formula, symmetry, case, functional, remark, result, lab value
"SiO₂(101) (α-cristobalite, 4.9 single silanols/nm²)", -, "reaction O-Sn(NMe2)3* + H2S → O-Sn(NMe2)2(SH)* + HNMe2 (co-reactant's ligand exchange; following O-H* + Sn(NMe2)4 → O-Sn(NMe2)3* + HNMe2; the grafted Sn is bonded to one O of the surface), simulation cell of area 1.63 nm²", transition-state theory on HSE06-D3(BJ)//r2SCAN+rVV10 with a CCSD(T) cluster correction, r2SCAN+rVV10 missed its lab check on barriers, log10 of the barrier-crossing rate in s⁻¹ per vacant site from the gas phase at 100 °C and 1 Torr 2.9; log10 of the barrier-crossing rate in s⁻¹ per vacant site from the gas phase at 200 °C and 1 Torr 2.5; log10 of the barrier-crossing rate in s⁻¹ per vacant site from the gas phase at 300 °C and 1 Torr 2.3; log10 of the barrier-crossing rate in s⁻¹ per vacant site from the gas phase at 400 °C and 1 Torr 2.2, -
H interstitial in amorphous In-W-O (In:W = 14:1), -, "charge +1 (hydroxyl), O–In bond lengths 2.16, 2.26 and 2.28 Å, H to next O 1.75 Å", r²SCAN, a learned potential made the glass; this method's wavenumbers just missed their lab check, O-H stretching frequency in the harmonic approximation 3242 1/cm; O–H distance 0.988 Å; Bader atomic charge of H 0.60 e, -
amorphous In-Ga-Zn oxide (In:Ga:Zn = 10:1:1), -, "In atom (with a share of the trapped electrons; neighbours O at 2.16, 2.17, 2.25, 2.30 and 2.39 Å; nearest metal In at 2.89 Å; 4.62 Å from the defect) at interstitial H (charge -1; as a hydroxyl; nearest metals Ga at 2.5 Å, In at 2.7 Å, In at 2.9 Å, In at 2.9 Å and In at 2.9 Å)", LAK on r2SCAN geometries, "such values missed their lab check, which had only other elements; a learned potential made the glass; metals trap two of the electrons, and in HSE06 such forms are almost never as stable as charge +1", ¹¹⁵In C_Q 161 MHz; quadrupolar asymmetry 0.72, -
otherwise clean (112̄0)-oriented InN surface, -, "reaction H2O(g) + CH3* → OH* + CH4(g) (exchange with a surface group; the molecule's H atom bonds to the surface group's C atom, and the rest of the molecule stays on the surface) at a surface In atom, co-adsorbed H on an adjacent N, slab supercell with 1.40 nm² surface area per side", RPBE//r2SCAN+rVV10, not checked against measurements, activation energy from the adsorbed state 1.26 eV; transition-state energy relative to the separated reactants 0.52 eV, -
monoclinic HfO2, P21/c, "Zr on Hf's site next to a vacancy of O, charge -1, spin 1/2, on the O site with 4 Hf at a mean 2.20 Å, about C1 symmetry, nucleus: Hf with 6 O at 2.08 to 2.21 Å, 3.27 Å from the atom with the most spin", DD-PBE0 on HSE06 geometries, -, Voronoi atomic spin population ρ 0.121 electrons, -
reaction Ni(dmap)2* + H* → Ni(dmap)* + Hdmap* on Ni/Si-terminated NiSi(010) (axes b < a < c), -, "Hdmap: 1-dimethylamino-2-propanol, dmap: 1-dimethylamino-2-propoxide", r2SCAN+rVV10//rev-vdW-DF2, this method puts whole depositions too far uphill, ΔE_rxn (species adsorbed separately) -0.94 eV, -
added Zn atom in a-InGaZnO₄, -, "q = +2 e, averaged over the simulation cells", r²SCAN, a learned potential made the glass, "E_strain(TS) of the amorphous host, migration 3.06 eV", -
bare Cu(111), -, "C atom (bonded to 2 H, N and C) of intact adsorbed AlH3(NEtMe2), coverage 1.14 per nm²", r2SCAN on r2SCAN+rVV10 geometries, "at best metastable, as a reacted form is lower", ground-state Bader charge of C 0.31 e, -
reaction Ta(NH3)Cp(CO)3* → Ta(NH3)Cp(CO)2* + CO* on N-terminated ε-TaN(10-11), -, -, optB88-vdW//rev-vdW-DF2, "the same calculation in rev-vdW-DF2 missed its lab check; the barrier may be too low, as DFT didn't follow the whole path", forward activation barrier from the adsorbed reactant 0.41 eV, -
dissociation of adsorbed HCOOH into adsorbed CHOH and O on F-precovered Mo(321) (10.8 F atoms per nm²), -, A = 1.11 nm², optB88-vdW//rev-vdW-DF2, not checked against measurements, ΔE_rxn (species adsorbed separately) -0.53 eV, -
OH on the clean W-terminated WC(0001) surface, -, "coverage 1.14 per nm², reacted: split into O (on W) and H (on W), 1 O-H bond opened", rev-vdW-DF2, the same calculation in r2SCAN+rVV10 missed its lab check; other products may be lower, "energy of reactive adsorption from the gas phase, negative for exothermic adsorption -5.85 eV", -
H-terminated Si(100)-(2×1) (one H per dimer atom), -, "etch step (*Si)2(*SiH)SiI + HI(g) → (*Si)(*SiH)SiI2 + *SiH (HI breaking the Si-Si back bond), in-plane cell area of 1.18 nm²", r2SCAN+rVV10, -, "ZPE correction to the activation energy from the adsorbed state -0.03 eV; zero-point energy correction to the TS energy with respect to the isolated reactants -0.02 eV; change in zero-point energy upon adsorption, before reaction 0.02 eV; zero-point energy difference, product minus isolated reactants 0.04 eV", -
PtAl2, Fm-3m, "fluorite-type structure, under a constant hydrostatic tension of 2 GPa", r²SCAN, -, cell parameter a 5.928 Å, "PtAl2 (cF12, Fm-3m) at ambient pressure: a = 5.92 Å"
the reaction (CH3)3CN* → CH3C(CH2)(CH3)N* + H* on Si-terminated tetragonal MoSi2(112) precovered with 7.3 N per nm², -, 1.24 nm² cell, harmonic transition-state theory on optB88-vdW//rev-vdW-DF2, the same calculation in rev-vdW-DF2 missed its lab check on clean surfaces' barriers; the surface itself rearranges; an adsorbed state may be short-lived; the layer has a lower arrangement that the search missed; may include a further rebuilding of the surface, log10 k_fwd (s⁻¹) at 200 °C -5.3; log10 k_fwd (s⁻¹) at 300 °C -2.1; log10 k_fwd (s⁻¹) at 400 °C 0.1, -
monoclinic ZrO₂, P2₁/c, "Si–vacancy defect pair (Si_Zr–V_O), charge +1, spin 1/2, on the O site with 3 Zr at a mean 2.09 Å, about C1 symmetry, nucleus: O with 1 Si at 1.70 Å and 3 Zr at 2.22 to 2.64 Å, 3.85 Å from the atom with the most spin", HSE, this charge is never the stable one, ¹⁷O Fermi contact term -10.3 MHz; uniaxial hyperfine constant b of the oxygen-17 nucleus (A∥ = a + 2b) -3.49 MHz; ¹⁷O quadrupole coupling constant -3.78 MHz; η_EFG 0.48; Voronoi atomic spin population ρ 0.062 electrons; s-orbital spin population in the atom's PAW sphere 0.001 electrons, -
Ru(0001)-(1×1)-H with H in all fcc hollows, -, "C atom (bonded to 3 H and Al; one of 2 alike) of intact adsorbed AlHMe2, coverage = 0.99/nm2", PBEsol ΔSCF on r2SCAN+rVV10 geometries, "its lab check passed, but had no case like this; a bond of the surface opens", C 1s core-level binding energy relative to E_F (calibrated against one experimental peak) 282.91 eV, -